Simulation summary

With LDA, we obtain for a neutral Ge monovacancy in hexagonal GeSi5 [P63mc, No. 186] (cell size N_atoms = 48) (remark: doubtful: the cells may differ in a second way, such as a distortion that only some of them made, so their differences needn't come from the stated change) a calculated gap between the highest occupied and lowest unoccupied levels of 0.000 eV.

With PBEsol, we obtain for the (001) surface of monoclinic Sc2Zr2N3 [C2/m, No. 12] (16.3 Å thick layer) a density of states within about 0.2 eV of the Fermi energy of 0.526 states/eV per atom.

With r2SCAN, we obtain for monoclinic Ba2TlNbO6 [C2/m, No. 12] a unit cell dimension a of 10.31 Å, a lattice constant b of 5.951 Å and a lattice constant c of 5.983 Å.

Calculations on a neutral Nb antisite on the Pt site in tetragonal NbCo2Pt [P4/mmm, No. 123] (cell size N_atoms = 32) with PBEsol+DMFT yield a maximum dynamically screened moment of a d shell in the paramagnetic state of 0.276 μ_B and a maximum instantaneous local moment of a d shell of 1.726 μ_B.

With vdW-DF2, we obtain for the (11-20) surface of layered LiRhO2 (9.1 Å thick layer) a work function of 4.7 eV.

With HSE06, we obtain for monoclinic SrCa2Ag9 [C2/m, No. 12] a density of states within about 0.4 eV of the Fermi energy of 0.346 states/eV per atom.

With HSE06, we obtain for cubic ThNiPb [F-43m, No. 216] an effective mass of electrons of 0.24 m_e.

With OFR2, we obtain for the (11-20) surface of rhombohedral HgZn4S3Te2 [R3m, No. 160] (6.1 Å thick layer) an electron affinity (EA) of 3.8 eV.

Calculations on the (101) surface of tetragonal Ti4WGe3 [I4/mcm, No. 140] (6.8 Å thick layer) with HSE12s (remark: doubtful: it includes the strain energy of another functional's geometry) yield a surface energy γ of 2.1 J/m².

With N12, we obtain for Zn substituting for Cu in orthorhombic CuGeO3 [Pmma] (1 in 6) (remark: not the ground state; doubtful: the moment doesn't fit the electron count, so bands are partly filled on this k-mesh) a cell spin magnetic moment of 3.288 μ_B and a maximum spin magnetic moment on a single atom of 0.578 μ_B.

With PET-OMAD-S (machine-learned potential), we obtain for a neutral Ti antisite on the Mo site (site 2 of 2) in orthorhombic TiMo2NbSe8 [Pmm2, No. 25] (24-atom supercell, elemental reference states) (remark: doubtful: it includes the strain energy of another functional's geometry) a formation energy of -0.6 eV.

Calculations on W-site Li in hP12-WB2 (1/16 substitution) with PBEsol yield an energy of substitution of 0.7 eV.